Computed values

Cu2NiO3 [Pmmn]
functional: r2SCAN+U
phonon mean free path at 50% cumulative lattice thermal conductivity at room temperature (BTE, r2SCAN+U): 108.8 nm
relative weight of four-phonon processes in the scattering of heat-conducting phonons at room temperature (r2SCAN+U Boltzmann transport): 6.5 %

Na8Sn3 [R-3m]
functional: DFT (r2SCAN)
formation enthalpy: -0.2 eV atom⁻¹

barium digermanate [Cmce]
functional: hybrid DFT (HSE06)
formation enthalpy: -2.1 eV atom⁻¹

Sr3LaNb3O12 [R3]
functional: DFT (r2SCAN)
magnetic moment per atom: 0.0 μ_B/atom

ZrV2O4 [Cmmm]
functional: r2SCAN+U
formation enthalpy: -2.7 eV atom⁻¹

tetragonal tantalum oxyphosphate, (001) surface
functional: DFT (r2SCAN)
surface energy γ: 0.6 J m-2

fluorite-type nickel disilicide, (110) surface, NSP calculation
functional: DFT-PBEsol
surface energy γ: 1.3 J m-2

BaSrO2 [R-3m]
functional: r2SCAN+rVV10
formation enthalpy: -2.9 eV atom⁻¹